First-principles data

PBEsol+DMFT run on NbCo4Al [F-43m] finished: largest lasting moment of a d shell in the paramagnet = 0.292 μB, largest instantaneous moment of a d shell = 1.752 μB
DFT-LDA run on Al3Ti2Hf2 [Cmmm], neutral Al on the Ti site (Al_{Ti}), 28-atom cell finished: density of states within about 0.4 eV of the Fermi level = 0.659 states/eV per atom
r²SCAN run on Co2Sr3O4Cl2(101) surface [I4/mmm], 3.8 Å film finished: work function = 4.4 eV
HSE run on HgSn5Se6 [C2/m] finished: density of states within about 0.4 eV of the Fermi level = 0.175 states/eV per atom
GGA-PBEsol run on La2Mg6Ge3 [P-62m] (remark: without LO-TO splitting) finished: highest zone-center phonon = 314 cm-1
GGA-PBEsol run on IrZn2Ge, (0001) film, about 8 Å thick (on the ordered crystal's own axes), with Cu for the outermost Zn finished: mean distance to the nearest neighbour = 2.465 Å, height between the outermost atoms = 6.119 Å, distance from a replaced site to the nearest atom of the rest of the film = 2.442 Å
HSE run on Al2Pd5La [I4/mmm] finished: calculated band gap = 0.0 eV
HSEsol run on ZnCd4S5(010) surface [Imm2], 10.2 Å film finished: electron affinity = 4.0 eV
mBEEF run on RuIr2Co2 [P-3m1] finished: magnetic moment = 0.8 μB/atom
GGA-PBEsol run on CuPtTe4 [P2/m], neutral vacant Cu site (Va_{Cu}), 48-atom cell, from the pure elements finished: formation energy = 0.7 eV
GGA-PBEsol run on PtBa4P(001) surface [C2/c], 9.5 Å film finished: density of states within about 0.2 eV of the Fermi level = 0.947 states/eV per atom
HISS run on CoTiP [Pnma] finished: calculated band gap = 0.0 eV